Crystal  Symmetry  Functional  Remark  Result  measured
Na2B3  No. 139  r²SCAN+rVV10  -  ΔHf 0.07 eV per atom  -
fluorite-type CoSi2  No. 225  the RPA on formation and cohesion (on PBEsol's orbitals)  from ferromagnetic hcp Co  energy of formation from the elements within the RPA -0.34 eV per atom  formation enthalpy = -23.6 kcal/mol (CaF2 type, 298 K)
Lu2Co7Pd5  No. 139  DFT (r2SCAN)  the magnetic order is undecided  net magnetic moment μ 0.95 μ_B/atom  -
LuBeC  No. 131  DFT (r2SCAN)  -  mean atomic volume 13.3 A^3/atom  -